Simulation summary

Task: estimate the r²SCAN result for LaZrAs (space group I4/mmm).
Answer: d<sub>NN</sub>(Zr–As) 2.91 Å and d<sub>NN</sub>(La–As) 3.13 Å

Q: What does r²SCAN give for RuPd3As2 (space group Ibam)?
A: The d<sub>NN</sub>(Pd–As) is 2.40 Å and the d<sub>NN</sub>(Ru–As) is 2.40 Å.